First-principles data

the gas-phase ion-pair formation e⁻ + InCl(NH2)2 → InCl(NH2)⁺ + NH2⁻ + e⁻ was studied in B2GP-PLYP-D3(BJ)//ωB97X-D3(BJ) (remark: not checked against measurements), where its thermochemical onset at 0 K equals 9.73 eV. Within r2SCAN-D4//ωB97X-D3(BJ), the gas-phase ion-pair formation e⁻ + Si(O)MeCl → Si(O)Me⁺ + Cl⁻ + e⁻ (remark: not checked against measurements) is found to have a thermochemical onset at 0 K of 9.20 eV. Within B2GP-PLYP-D3(BJ)//ωB97X-D3(BJ), the gas-phase electron-impact dissociative ionization e + SiCl2(CO) → SiCl(CO)⁺ + Cl + 2e (remark: not checked against measurements) is found to have a thermochemical onset at 0 K of 11.22 eV. the gas-phase dissociative ionization e⁻ + TiCl3(OPh) → TiCl3 + OPh⁺ + 2 e⁻ was studied in B2GP-PLYP-D3(BJ)//ωB97X-D3(BJ) (remark: not checked against measurements), where its thermochemical onset at 0 K equals 12.09 eV.